Simulation summary

| crystal | space group | system | theory | distance between the Mo-Mo neighbours that the load stretches most (at 0% tensile strain) [Å] | distance between the Mo-Mo neighbours that the load stretches most (at 1% tensile strain) [Å] | distance between the Mo-Mo neighbours that the load stretches most (at 2.5% tensile strain) [Å] | distance between the Mo-Mo neighbours that the load stretches most (at 5% tensile strain) [Å] | distance between the Mo-Mo neighbours that the load stretches most (at 7.5% tensile strain) [Å] | distance between the Mo-Mo neighbours that the load stretches most (at 10% tensile strain) [Å] |
|---|---|---|---|---|---|---|---|---|---|
| Mo | No. 229 | ordered Zn-for-Mo substitution (1 per 16 Mo sites), uncharged Mo₁₅Zn ordered cell, symmetry Pm-3m, pulled along [100] under uniaxial stress | r²SCAN | 3.172 | 3.206 | 3.259 | 3.348 | 3.435 | 3.520 |